formula & case & theory & Bader charge of the reacting N atom at the transition state [e] & Bader charge of the reacting In atom at the transition state [e] & Bader charge of the reacting Ga atom at the transition state [e] & Bader charge of the reacting C atom at the transition state [e] \\
\hline
clean InN (11-20) & reaction Ga(CH3)3(g) → Ga(CH3)2* + CH3* (dissociative adsorption; Ga(CH3)2 goes to the N atom and CH3 to the In atom) at two bonded surface atoms (bare In and bare N), cell cross-section 1.40 nm² parallel to the surface & r²SCAN+rVV10 & -1.57 & 1.54 & 1.40 & -0.54 \\